{"compound": "hydroxylated HfO2(-111) of the monoclinic phase, with 2.3 terminal and 2.3 bridging OH groups per nm²", "system": "reaction O-H* + GeF4 → O-GeF3* + HF (first ligand exchange), A_cell = 1.31 nm²", "method": "r2SCAN+rVV10", "final length of the Ge-O bond formed in the reaction [Å]": 1.84}
{"compound": "Ge(100)-(2×1):Br with one Br per dimer atom", "system": "etch step (*Ge)2(*GeBr)GeBr + H2O(g) + H2O(g) → (*Ge)2(*GeBr)Ge(OH) + HBr(g) + H2O(g) (H2O replacing Br, with a second H2O as the proton's relay), A_cell = 1.28 nm²", "method": "r2SCAN+rVV10", "final-state length of the newly formed Ge–O bond [Å]": 1.78}